Computed values

| compound | case | functional | remark | result |
|---|---|---|---|---|
| amorphous form of InGaZnO4 | H atom (neighbours Ga at 1.60 Å (which has 3 O), In at 2.19 Å (4 O); nearest O at 2.56 and 2.74 Å) at an O vacancy holding two H (charge 0; as two H on metals; the missing O was bonded to 1 In, 1 Ga and 1 Zn; nearest metals Ga at 1.8 Å, Zn at 2.2 Å, In at 2.3 Å, Zn at 2.8 Å and Ga at 3.6 Å) | r²SCAN | such values missed their lab check, which had only other elements; a learned potential made the glass; includes a lasting rearrangement of the glass | ²H NMR quadrupolar coupling parameter C_Q 0.071 MHz; EFG asymmetry parameter η 0.21 |
| Si(111), with one H on each top Si atom | etch step (*Si)SiF3 → *SiF + SiF2(g) (SiF2 leaving), 1.15 nm² cell | r2SCAN+rVV10 | this method missed its lab check on barriers | barrier height 2.25 eV; reverse barrier from the adsorbed products 0.14 eV; overall activation energy with desorption included, taken as the largest climb from any state to a later one 2.39 eV |
| Ru (0001), bare | isopropoxodimethylaluminium adsorbed on a full inhibitor layer of (dimethylamino)trimethylsilane (bound by SiMe3(NMe2) → SiC5H14N* + ½ H2; 1.9 per nm²), cell footprint 1.57 nm², gas pressure set to 10 Pa | transition-state theory on optB88-vdW//r2SCAN+rVV10 | not checked against measurements; the inhibitors move aside, over an unknown barrier; with estimated vibrations | log10 of the equilibrium fractional coverage by the intact molecule at 250 °C, ignoring reactions -4.4 |
| As(OEt)3 adsorbed on α-cristobalite SiO2(101) with 4.9 single silanols per nm² | adsorbed without dissociation, 0.61/nm² | r2SCAN+rVV10 | - | net charge of the adsorbed species by Bader partitioning 0.08 e; shift in the local vacuum level above the surface upon adsorption -0.70 eV |
| amorphous HfO2 network | reaction Hf-O + H2O → Hf-OH + H-O of one molecule with one Hf-O bond, at one 2.2 Å bond picked as typical, with the attacked Hf bonded to 6 O, and the leaving O to 4 Hf at angles of 99°, 102° and 105° to the bond, with the molecule beside it, before it reacts | r2SCAN+rVV10 | a learned potential made the glass; other bonds change too | d(Hf–O) between the attacked and leaving atoms 2.20 Å; internuclear distance r between the attacked hafnium and the oxygen of the attacking molecule 4.05 Å; r(O_mol···H_transferred) 1.02 Å; leaving O–transferred H separation 5.41 Å |